Crystal	Symmetry	System	Functional	Relative change in the (0001) interplanar spacing [%]
TiSn3S8	R-3m	+0.75% biaxial strain in the (0001) plane	PBEsol	-0.409
trigonal bismuth monotelluride (BiTe)	No. 164	(0001)-plane biaxial strain: +1.2%	PBE+D3(BJ)	-1.317
rhombohedral Ti<sub>8</sub>C<sub>5</sub>	No. 166	(0001)-plane biaxial strain: -1.5%	r2SCAN	0.784
rhombohedral VNb<sub>2</sub>HfC<sub>4</sub>	No. 160	(0001)-plane biaxial strain: -1%	PBE	0.659
Li8HfO6	R-3	-1.5% biaxial strain in the (0001) plane	PBEsol	0.915
hexagonal WHfN<sub>2</sub>	No. 187	(0001)-plane biaxial strain: +2.4%	PBE	-2.282
rhombohedral Au<sub>2</sub>Ba<sub>3</sub>	No. 148	(0001)-plane biaxial strain: -2%	PBEsol	2.246
rhombohedral SnSb<sub>2</sub>Se<sub>2</sub>Te<sub>2</sub>	No. 166	(0001)-plane biaxial strain: +0.8%	r2SCAN	-0.996